Simulation summary

Q: What does r2SCAN ΔSCF on r2SCAN+rVV10 geometries give for a surface Ga atom (bonded to 3 O, and to Br of the adsorbate; 0.1 Å below the adsorbate-free surface's top heavy atom; Ga-O 1.76 to 1.87 Å, Ga-adsorbate Br 2.57 Å) beside reacted HBr (split into Br (on Ga) and H (on O)) on bare β-Ga2O3(010) (coverage 0.73 per nm²) (remark: its lab check passed, but had no case like this; the surface is metastable, as it has a lower form; other products may be lower)?
A: The Ga 2p3/2 relative binding energy (substrate line set to zero) is 0.15 eV, the initial-state component of the Ga 2p3/2 binding energy shift with respect to the substrate line is 0.27 eV and the final-state (screening) contribution to the Ga 2p3/2 binding energy shift from the substrate line is -0.12 eV.